First-principles data

compound	system	functional	remark	Ga 1s binding energy shift without final-state effects, relative to the Ga average in the defect-free film [eV]	Ga 1s binding energy shift in the initial-state approximation, relative to the same atom without the defect [eV]
low-density amorphous InGaZnO₄ (4.75 g/cm³)	Ga atom (neighbours O at 1.83, 1.84 and 1.84 Å; H at 1.60 Å; nearest metal Zn at 2.94 Å; 1.6 Å from the defect) at an O vacancy holding one H (charge -1; as H on metal; the missing O was bonded to 1 Ga and 3 Zn; nearest metals Ga at 1.7 Å, Zn at 1.8 Å, Zn at 2.1 Å, Ga at 3.7 Å and In at 3.7 Å)	r²SCAN	not checked against measurements; a learned potential made the glass; it may ionize in a larger cell; metals trap two of the electrons, and in HSE06 such forms are almost never as stable as charge +1; without the cell's charged background, about 0.2 eV higher per unit of positive charge; with the core hole its sign may differ	0.25	0.41